{"formula": "zinc-blende mercuric selenide", "sg": "F-43m, #216", "case": "Sn-on-Hg substitution (Sn_Hg), 1 in 16", "xc": "SCAN+rVV10", "remark": "doubtful: it includes the strain energy of another functional's geometry", "substitution energy [eV]": 0.36}
{"formula": "ordered Mg0.3Zn0.1Cd0.6S0.2Te0.8", "sg": "P1, #1", "xc": "r²SCAN", "density [g/cm³]": 4.968, "mean distance to the nearest neighbour [Å]": 2.650, "lattice constant a [Å]": 7.723, "lattice constant b [Å]": 7.723, "lattice constant c [Å]": 11.88, "mean distance from Mg to its nearest neighbour [Å]": 2.450}